Computed values

Calculations on Rh_5 adsorbed on pristine β-Mo₂N(001) (most stable cluster geometry obtained, surface reaction not included) with r2SCAN+rVV10 (remark: this method missed its lab check; the slab's magnetism may be an artefact) yield a binding energy per atom against isolated adatoms (positive if bound) of 0.09 eV, an energy to detach one atom as an isolated adatom of 0.32 eV, an energy per atom relative to the bulk metal of 0.56 eV and a binding energy per atom against free atoms (positive if bound) of 5.23 eV.
With r2SCAN+rVV10, we obtain for Nb_4 cluster adsorbed on Ru(0001) (most stable cluster geometry obtained, surface reaction not included) (remark: this method missed its lab check) a binding energy per atom against isolated adatoms (positive if bound) of -0.16 eV, an energy to detach one atom as an isolated adatom of -0.35 eV, an energy per atom relative to the bulk metal of 0.06 eV, a binding energy per atom against free atoms (positive if bound) of 6.70 eV and an energy to split into adsorbed clusters of 2 and 2 atoms of -0.25 eV.
With rev-vdW-DF2, we obtain for Ir_6 on clean rutile TiO₂(110) (most stable cluster geometry obtained, surface reaction not included) (remark: the same calculation in r2SCAN+rVV10 missed its lab check; depends on the slab's thickness) a binding energy per atom against isolated adatoms (positive if bound) of 2.51 eV, an energy to detach one atom as an isolated adatom of 3.08 eV, an energy per atom relative to the bulk metal of 2.38 eV, a binding energy per atom against free atoms (positive if bound) of 5.33 eV, an energy to split into adsorbed clusters of 4 and 2 atoms of 3.47 eV and an energy to split into adsorbed clusters of 3 and 3 atoms of 4.33 eV.
Calculations on Ru2/H-Si(110), with one H on every top Si atom (most stable structure found, including reactions with the surface) with HSE06+D3(BJ)//r2SCAN+rVV10 (remark: the same calculation in r2SCAN+rVV10 missed its lab check; it reacts with the surface, and a lower structure may well be missing) yield a binding energy per atom against isolated adatoms (positive if bound) of 0.58 eV and a binding energy per atom against free atoms (positive if bound) of 4.56 eV.
Calculations on 4-atom Al nucleus on a substrate-free MoS₂ monolayer with one S vacancy for every 16 top S sites (most stable cluster geometry obtained, surface reaction not included) with HSE06+D3(BJ)//r2SCAN+rVV10 (remark: the same calculation in r2SCAN+rVV10 missed its lab check; each separated part has a vacancy of its own) yield a binding energy per atom against isolated adatoms (positive if bound) of -0.21 eV and an energy to split into adsorbed clusters of 2 and 2 atoms of -0.96 eV.
Calculations on Ni_4 cluster supported on a WS₂ monolayer (most stable cluster geometry obtained, surface reaction not included) with rev-vdW-DF2 (remark: the same calculation in r2SCAN+rVV10 missed its lab check) yield a binding energy per atom against isolated adatoms (positive if bound) of 0.12 eV, an energy to detach one atom as an isolated adatom of 0.17 eV, an energy per atom relative to the bulk metal of 1.59 eV and an energy to split into adsorbed clusters of 2 and 2 atoms of 0.31 eV.
Calculations on an adsorbed tungsten cluster of 6 atoms on clean distorted cubic TaN(100) (most stable cluster geometry obtained, surface reaction not included) with PBEsol (remark: the same calculation in r2SCAN+rVV10 missed its lab check; rests on an intact structure that is metastable against reacting with the surface; a soft, vacancy-free slab, unlike the real crystal) yield a binding energy per atom against isolated adatoms (positive if bound) of 1.99 eV, an energy to detach one atom as an isolated adatom of 1.98 eV, an energy per atom relative to the bulk metal of 2.08 eV, a binding energy per atom against free atoms (positive if bound) of 7.06 eV, an energy to split into adsorbed clusters of 4 and 2 atoms of 2.42 eV and an energy to split into adsorbed clusters of 3 and 3 atoms of 3.49 eV.
With rev-vdW-DF2, we obtain for a 4-atom Ti cluster on bare MgO(100) (lowest form found, unreacted with the surface) (remark: the same calculation in r2SCAN+rVV10 missed its lab check) a binding energy per atom against isolated adatoms (positive if bound) of 1.56 eV, an energy to detach one atom as an isolated adatom of 2.68 eV, an energy per atom relative to the bulk metal of 2.05 eV, a binding energy per atom against free atoms (positive if bound) of 3.33 eV and an energy to split into adsorbed clusters of 2 and 2 atoms of 2.69 eV.
Calculations on a 5-atom Bi cluster on Mo(110) (lowest form found, unreacted with the surface) with RPBE (remark: the same calculation in r2SCAN+rVV10 missed its lab check; a larger cell may hold a lower, longer shape) yield a binding energy per atom against isolated adatoms (positive if bound) of -0.14 eV, an energy to detach one atom as an isolated adatom of -0.11 eV, a binding energy per atom against free atoms (positive if bound) of 3.61 eV and an energy to split into adsorbed clusters of 3 and 2 atoms of -0.18 eV.
With r2SCAN+rVV10, we obtain for Ag_2/TiN(100) (clean surface) (most stable cluster geometry obtained, surface reaction not included) (remark: this method missed its lab check) a binding energy per atom against isolated adatoms (positive if bound) of 0.20 eV, an energy to detach one atom as an isolated adatom of 0.39 eV, an energy per atom relative to the bulk metal of 1.40 eV and a binding energy per atom against free atoms (positive if bound) of 1.77 eV.
With rev-vdW-DF2, we obtain for Rh_6 cluster on α-cristobalite SiO₂(101) with 4.9 single silanols per nm² (most stable cluster geometry obtained, surface reaction not included) (remark: the same calculation in r2SCAN+rVV10 missed its lab check; may include a change of the surface itself) a binding energy per atom against isolated adatoms (positive if bound) of 2.08 eV, an energy per atom relative to the bulk metal of 2.60 eV and a binding energy per atom against free atoms (positive if bound) of 3.51 eV.
Calculations on a 3-atom Au cluster on bare monoclinic HfO2(-111) (lowest form found, unreacted with the surface) with r2SCAN+rVV10 (remark: this method missed its lab check) yield a binding energy per atom against isolated adatoms (positive if bound) of 0.90 eV, an energy to detach one atom as an isolated adatom of 0.60 eV, an energy per atom relative to the bulk metal of 1.43 eV and a binding energy per atom against free atoms (positive if bound) of 2.39 eV.